| crystal | system | method | remark | result |
|---|---|---|---|---|
| gaseous Al(allyl)2 | name: bis(allyl)aluminium | ωB97X-D3(BJ) | - | zero-point energy correction 3.813 eV |
| gaseous TiCp(NH2)2⁺ | singlet, cation of: diamido(cyclopentadienyl)titanium | ωB97X-D3(BJ) | - | zero-point energy correction 3.710 eV |
| gaseous SnCl2(OH2)⁻ | doublet, in loosely held pieces, anion of: aquadichlorotin | ωB97X-D3(BJ) | - | zero-point energy correction 0.705 eV; smallest harmonic wavenumber 13 1/cm; highest ν_harm 3821 1/cm |
| gaseous HNO | name: nitroxyl | ωB97X-D3(BJ) | - | zero-point energy correction 0.389 eV |
| gaseous RhCl4⁻ | triplet, anion of: rhodium tetrachloride | ωB97X-D3(BJ) | - | zero-point energy correction 0.124 eV; smallest harmonic wavenumber 52 1/cm; highest ν_harm 376 1/cm |
| gaseous In(OiPr)2⁻ | singlet, anion of: diisopropoxoindium | ωB97X-D3(BJ) | - | zero-point energy correction 5.275 eV |
| gaseous ZrCl4(thf)⁺ | doublet, cation of: tetrachloro(tetrahydrofuran)zirconium | ωB97X-D3(BJ) | - | zero-point energy correction 3.403 eV |
| gaseous Ba(OH)⁺ | singlet, cation of: hydroxobarium | ωB97X-D3(BJ) | - | zero-point energy correction 0.339 eV |
| gaseous PH(OH)⁻ | singlet, anion of: hydrido(hydroxo)phosphorus | ωB97X-D3(BJ) | - | zero-point energy correction 0.568 eV |
| gaseous Ru(CO)2(CNMe) | name: dicarbonyl(methyl isocyanide)ruthenium | ωB97X-D3(BJ) | - | zero-point energy correction 1.754 eV |
| gaseous GaH3(PMe3)⁺ | doublet, in loosely held pieces, cation of: trihydrido(trimethylphosphine)gallium | ωB97X-D3(BJ) | - | zero-point energy correction 3.667 eV |
| gaseous Zr(OtBu)3⁺ | singlet, cation of: tris(tert-butoxo)zirconium | ωB97X-D3(BJ) | - | zero-point energy correction 10.331 eV |
| gaseous Ru(acac)2(CO) | name: bis(acetylacetonato)(carbonyl)ruthenium | ωB97X-D3(BJ) | - | zero-point energy correction 6.461 eV |
| gaseous BHFCl⁻ | doublet, anion of: chlorofluoroborane | ωB97X-D3(BJ) | the ion is at best metastable | zero-point energy correction 0.381 eV |
| gaseous SO⁻ | doublet, anion of: sulfur monoxide | ωB97X-D3(BJ) | - | zero-point energy correction 0.060 eV; harmonic vibrational frequency 962 1/cm |
| gaseous SnHMe2⁻ | singlet, anion of: hydridodimethyltin | ωB97X-D3(BJ) | - | zero-point energy correction 2.061 eV |